DFT results

When K2TeBrCl5 in I4mm (+2.4% uniaxial strain along [100], other dimensions held) is calculated with evGW0@r2SCAN, the calculated smallest direct gap is 4.538 eV. When LiZrCoSi in F$\bar{4}$3m, #216 is calculated with HSE06, the calculated smallest direct gap is 2.503 eV, the hole mass (harmonic mean over directions) is 0.998 m_e, the shear modulus (Hill average) is 98.25 GPa, the Young's modulus (Hill average) is 244.0 GPa, the elastic constant C11 is 275.7 GPa and the elastic constant C12 is 98.23 GPa. When CN$_6$O in Pnma, #62 (at 2 GPa) is calculated with vdW-DF3-opt1, the calculated smallest direct gap is 3.403 eV. When Ca$_3$YNP$_2$ in Immm, #71 (+1.5% uniaxial strain along [001]) is calculated with TASK, the calculated smallest direct gap is 1.774 eV.